Computed values

At the r²SCAN level, Au solute at a Σ17 [001](410) symmetric tilt GB in fcc Cu (one solute atom per 0.79 nm²) (remark: only its sign was checked against measurements) shows a Rice-Wang change in the work of separation per solute atom (negative if embrittling) (solute left where the cleavage finds it) of 0.16 eV and a change in the work of separation per area (solute left where the cleavage finds it) of 0.03 J/m².